We ran r2SCAN meta-GGA on Sb solute at the Σ9(221)[1-10] STGB in fcc Cu (substitutional at a Cu site 1.6 Å from the GB plane, one solute per 0.77 nm²) (remark: this method missed its lab check) and found that its impurity segregation energy with respect to the substitutional position in bulk Cu (negative = attractive) is -0.39 eV.